grattarolaite (Fe3O3(PO4)) (space group R3m, #160)
functional: r2SCAN+U
11 component of the elastic stiffness tensor in Voigt notation: 205 GPa
12 component of the elastic stiffness tensor in Voigt notation: 110 GPa
13 component of the elastic stiffness tensor in Voigt notation: 131 GPa
33 component of the elastic stiffness tensor in Voigt notation: 266 GPa
44 component of the elastic stiffness tensor in Voigt notation: 63.6 GPa
14 component of the elastic stiffness tensor in Voigt notation: -10.3 GPa

triclinic C14H22O8P2S2 (space group P-1, #2)
functional: r2SCAN+rVV10
44 component of the elastic stiffness tensor in Voigt notation: 6.4 GPa
55 component of the elastic stiffness tensor in Voigt notation: 6.7 GPa
66 component of the elastic stiffness tensor in Voigt notation: 10.6 GPa
14 component of the elastic stiffness tensor in Voigt notation: -0.5 GPa
15 component of the elastic stiffness tensor in Voigt notation: -0.9 GPa
16 component of the elastic stiffness tensor in Voigt notation: -1.7 GPa

monoclinic C16H16CdO10S (space group C2, #5)
functional: r2SCAN+rVV10
44 component of the elastic stiffness tensor in Voigt notation: 15.0 GPa
55 component of the elastic stiffness tensor in Voigt notation: 8.4 GPa
66 component of the elastic stiffness tensor in Voigt notation: 6.6 GPa
15 component of the elastic stiffness tensor in Voigt notation: -2.5 GPa
25 component of the elastic stiffness tensor in Voigt notation: 3.1 GPa
35 component of the elastic stiffness tensor in Voigt notation: 2.9 GPa

SrMnS2 (space group P21/c)
functional: r2SCAN
44 component of the elastic stiffness tensor in Voigt notation: 23.5 GPa
55 component of the elastic stiffness tensor in Voigt notation: 38.1 GPa
66 component of the elastic stiffness tensor in Voigt notation: 3.4 GPa
15 component of the elastic stiffness tensor in Voigt notation: -6.7 GPa
25 component of the elastic stiffness tensor in Voigt notation: 5.2 GPa
35 component of the elastic stiffness tensor in Voigt notation: 0.3 GPa

monoclinic TiAu4Zn (space group C2/m, #12)
functional: r2SCAN
46 component of the elastic stiffness tensor in Voigt notation: -6.8 GPa

orthorhombic La2MgMnSe5 (space group Cmc2_1, #36)
functional: r2SCAN
44 component of the elastic stiffness tensor in Voigt notation: 23.5 GPa
55 component of the elastic stiffness tensor in Voigt notation: 33.2 GPa
66 component of the elastic stiffness tensor in Voigt notation: 31.0 GPa

monoclinic Nd4N2Se3 (space group C2/c, #15)
functional: r2SCAN
44 component of the elastic stiffness tensor in Voigt notation: 33.2 GPa
55 component of the elastic stiffness tensor in Voigt notation: 40.8 GPa
66 component of the elastic stiffness tensor in Voigt notation: 35.6 GPa
15 component of the elastic stiffness tensor in Voigt notation: 4.1 GPa
25 component of the elastic stiffness tensor in Voigt notation: -12.8 GPa
35 component of the elastic stiffness tensor in Voigt notation: -11.0 GPa

triclinic C10H6CoN6NaO8 (space group P-1, #2)
functional: r2SCAN+rVV10
45 component of the elastic stiffness tensor in Voigt notation: -9.4 GPa
46 component of the elastic stiffness tensor in Voigt notation: -4.9 GPa
56 component of the elastic stiffness tensor in Voigt notation: -1.3 GPa

monoclinic Sr3Cu2Sn4 (space group C2/m, #12)
functional: r2SCAN
44 component of the elastic stiffness tensor in Voigt notation: 28.7 GPa
55 component of the elastic stiffness tensor in Voigt notation: 30.9 GPa
66 component of the elastic stiffness tensor in Voigt notation: 25.4 GPa
15 component of the elastic stiffness tensor in Voigt notation: -9.7 GPa
25 component of the elastic stiffness tensor in Voigt notation: -10.4 GPa
35 component of the elastic stiffness tensor in Voigt notation: -12.7 GPa

tetragonal Ca2NiZn3Ga4 (space group P-4m2, #115)
functional: r2SCAN
11 component of the elastic stiffness tensor in Voigt notation: 121 GPa
12 component of the elastic stiffness tensor in Voigt notation: 26.9 GPa
13 component of the elastic stiffness tensor in Voigt notation: 57.1 GPa
33 component of the elastic stiffness tensor in Voigt notation: 115 GPa
44 component of the elastic stiffness tensor in Voigt notation: 27.2 GPa
66 component of the elastic stiffness tensor in Voigt notation: 29.4 GPa

orthorhombic rubidium tetrafluoroborate (space group Pnma, #62)
functional: r2SCAN
44 component of the elastic stiffness tensor in Voigt notation: 2.8 GPa
55 component of the elastic stiffness tensor in Voigt notation: 10.0 GPa
66 component of the elastic stiffness tensor in Voigt notation: 10.3 GPa

monoclinic CaAgP (space group P2_1/m, #11)
functional: r2SCAN
11 component of the elastic stiffness tensor in Voigt notation: 128 GPa
12 component of the elastic stiffness tensor in Voigt notation: 43.5 GPa
13 component of the elastic stiffness tensor in Voigt notation: 42.6 GPa
22 component of the elastic stiffness tensor in Voigt notation: 138 GPa
23 component of the elastic stiffness tensor in Voigt notation: 47.6 GPa
33 component of the elastic stiffness tensor in Voigt notation: 125 GPa

RbHf2Br9 (space group P2/c)
functional: r2SCAN+rVV10
11 component of the elastic stiffness tensor in Voigt notation: 23.4 GPa
12 component of the elastic stiffness tensor in Voigt notation: 6.6 GPa
13 component of the elastic stiffness tensor in Voigt notation: 12.4 GPa
22 component of the elastic stiffness tensor in Voigt notation: 22.1 GPa
23 component of the elastic stiffness tensor in Voigt notation: 8.4 GPa
33 component of the elastic stiffness tensor in Voigt notation: 25.8 GPa

monoclinic Sc6AsP2S3 (space group C2/m, #12)
functional: r2SCAN
44 component of the elastic stiffness tensor in Voigt notation: 93.4 GPa
55 component of the elastic stiffness tensor in Voigt notation: 60.4 GPa
66 component of the elastic stiffness tensor in Voigt notation: 58.2 GPa
15 component of the elastic stiffness tensor in Voigt notation: 17.0 GPa
25 component of the elastic stiffness tensor in Voigt notation: -7.9 GPa
35 component of the elastic stiffness tensor in Voigt notation: -5.2 GPa

thortveitite-type thulium disilicate
functional: r2SCAN
11 component of the elastic stiffness tensor in Voigt notation: 331 GPa
12 component of the elastic stiffness tensor in Voigt notation: 98.2 GPa
13 component of the elastic stiffness tensor in Voigt notation: 119 GPa
22 component of the elastic stiffness tensor in Voigt notation: 218 GPa
23 component of the elastic stiffness tensor in Voigt notation: 132 GPa
33 component of the elastic stiffness tensor in Voigt notation: 226 GPa

triclinic LuMoO4Cl (space group P-1, #2)
functional: r2SCAN
44 component of the elastic stiffness tensor in Voigt notation: 31.1 GPa
55 component of the elastic stiffness tensor in Voigt notation: 23.2 GPa
66 component of the elastic stiffness tensor in Voigt notation: 46.2 GPa
14 component of the elastic stiffness tensor in Voigt notation: -3.7 GPa
15 component of the elastic stiffness tensor in Voigt notation: -9.1 GPa
16 component of the elastic stiffness tensor in Voigt notation: 13.8 GPa

monoclinic KAuBr4 (space group P2_1/c, #14)
functional: r2SCAN+rVV10
44 component of the elastic stiffness tensor in Voigt notation: 5.6 GPa
55 component of the elastic stiffness tensor in Voigt notation: 3.9 GPa
66 component of the elastic stiffness tensor in Voigt notation: 7.6 GPa
15 component of the elastic stiffness tensor in Voigt notation: -1.3 GPa
25 component of the elastic stiffness tensor in Voigt notation: -1.6 GPa
35 component of the elastic stiffness tensor in Voigt notation: 2.0 GPa

Pt6GaSb (space group P4/mmm)
functional: r2SCAN
11 component of the elastic stiffness tensor in Voigt notation: 284 GPa
12 component of the elastic stiffness tensor in Voigt notation: 194 GPa
13 component of the elastic stiffness tensor in Voigt notation: 195 GPa
33 component of the elastic stiffness tensor in Voigt notation: 280 GPa
44 component of the elastic stiffness tensor in Voigt notation: 66.5 GPa
66 component of the elastic stiffness tensor in Voigt notation: 61.3 GPa

BaCr2Nb2O11 (space group C2)
functional: r2SCAN+U
46 component of the elastic stiffness tensor in Voigt notation: 1.5 GPa

hexagonal Mg3Pd2PtGa3 (space group P-62m, #189)
functional: r2SCAN
11 component of the elastic stiffness tensor in Voigt notation: 135 GPa
12 component of the elastic stiffness tensor in Voigt notation: 88.8 GPa
13 component of the elastic stiffness tensor in Voigt notation: 98.0 GPa
33 component of the elastic stiffness tensor in Voigt notation: 103 GPa
44 component of the elastic stiffness tensor in Voigt notation: 49.0 GPa

monoclinic HfTi2NiPd3As4 (space group Pm, #6)
functional: r2SCAN
46 component of the elastic stiffness tensor in Voigt notation: 1.9 GPa

hexagonal Ba5Ga5As (space group P-6m2, #187)
functional: r2SCAN
11 component of the elastic stiffness tensor in Voigt notation: 65.9 GPa
12 component of the elastic stiffness tensor in Voigt notation: 18.9 GPa
13 component of the elastic stiffness tensor in Voigt notation: 16.4 GPa
33 component of the elastic stiffness tensor in Voigt notation: 74.4 GPa
44 component of the elastic stiffness tensor in Voigt notation: 18.5 GPa

tetragonal ordered BaIn0.5Al3.5 (space group P-4m2, #115)
functional: r2SCAN
11 component of the elastic stiffness tensor in Voigt notation: 90.3 GPa
12 component of the elastic stiffness tensor in Voigt notation: 29.0 GPa
13 component of the elastic stiffness tensor in Voigt notation: 30.7 GPa
33 component of the elastic stiffness tensor in Voigt notation: 112 GPa
44 component of the elastic stiffness tensor in Voigt notation: 38.0 GPa
66 component of the elastic stiffness tensor in Voigt notation: 36.0 GPa

triclinic C11H10BrN3O (space group P-1, #2)
functional: r2SCAN+rVV10
44 component of the elastic stiffness tensor in Voigt notation: 8.8 GPa
55 component of the elastic stiffness tensor in Voigt notation: 11.7 GPa
66 component of the elastic stiffness tensor in Voigt notation: 10.7 GPa
14 component of the elastic stiffness tensor in Voigt notation: -3.7 GPa
15 component of the elastic stiffness tensor in Voigt notation: 8.8 GPa
16 component of the elastic stiffness tensor in Voigt notation: -4.2 GPa

monoclinic AgNiF4 (space group P2_1/c, #14)
functional: r2SCAN+U
11 component of the elastic stiffness tensor in Voigt notation: 132 GPa
12 component of the elastic stiffness tensor in Voigt notation: 95.4 GPa
13 component of the elastic stiffness tensor in Voigt notation: 75.0 GPa
22 component of the elastic stiffness tensor in Voigt notation: 133 GPa
23 component of the elastic stiffness tensor in Voigt notation: 82.3 GPa
33 component of the elastic stiffness tensor in Voigt notation: 140 GPa

orthorhombic Ca3O2(AsO4) (space group Cmc2_1, #36)
functional: r2SCAN
44 component of the elastic stiffness tensor in Voigt notation: 42.1 GPa
55 component of the elastic stiffness tensor in Voigt notation: 46.5 GPa
66 component of the elastic stiffness tensor in Voigt notation: 19.6 GPa

monoclinic NaPr2(SO4)2F3 (space group C2/c, #15)
functional: r2SCAN
44 component of the elastic stiffness tensor in Voigt notation: 48.6 GPa
55 component of the elastic stiffness tensor in Voigt notation: 54.2 GPa
66 component of the elastic stiffness tensor in Voigt notation: 36.2 GPa
15 component of the elastic stiffness tensor in Voigt notation: -5.3 GPa
25 component of the elastic stiffness tensor in Voigt notation: 0.9 GPa
35 component of the elastic stiffness tensor in Voigt notation: 4.3 GPa

triclinic C6H6KNaO7 (space group P-1, #2)
functional: r2SCAN+rVV10
11 component of the elastic stiffness tensor in Voigt notation: 49.6 GPa
12 component of the elastic stiffness tensor in Voigt notation: 24.8 GPa
13 component of the elastic stiffness tensor in Voigt notation: 19.6 GPa
22 component of the elastic stiffness tensor in Voigt notation: 48.4 GPa
23 component of the elastic stiffness tensor in Voigt notation: 13.8 GPa
33 component of the elastic stiffness tensor in Voigt notation: 46.9 GPa

cubic La3YO (space group Pm-3m, #221)
functional: r2SCAN+rVV10
11 component of the elastic stiffness tensor in Voigt notation: 83.7 GPa
12 component of the elastic stiffness tensor in Voigt notation: 40.4 GPa
44 component of the elastic stiffness tensor in Voigt notation: 37.3 GPa

triclinic Sm2Cu(SO4)2(TeO3)2 (space group P-1, #2)
functional: r2SCAN
45 component of the elastic stiffness tensor in Voigt notation: 7.1 GPa
46 component of the elastic stiffness tensor in Voigt notation: -4.0 GPa
56 component of the elastic stiffness tensor in Voigt notation: 3.5 GPa

hexagonal CaYMg14 (space group P-6m2, #187)
functional: r2SCAN
11 component of the elastic stiffness tensor in Voigt notation: 47.5 GPa
12 component of the elastic stiffness tensor in Voigt notation: 44.3 GPa
13 component of the elastic stiffness tensor in Voigt notation: 17.1 GPa
33 component of the elastic stiffness tensor in Voigt notation: 80.1 GPa
44 component of the elastic stiffness tensor in Voigt notation: 19.9 GPa

rock-salt RbI (space group Fm-3m)
functional: r2SCAN+rVV10
11 component of the elastic stiffness tensor in Voigt notation: 33.2 GPa
12 component of the elastic stiffness tensor in Voigt notation: 2.4 GPa
44 component of the elastic stiffness tensor in Voigt notation: 2.7 GPa
measured: C11 = 25.56 GPa (cubic, single crystal, 300 K), C12 = 3.75 GPa (rock salt, single crystal), C44 = 2.79 GPa (cubic, single crystal, 260 K)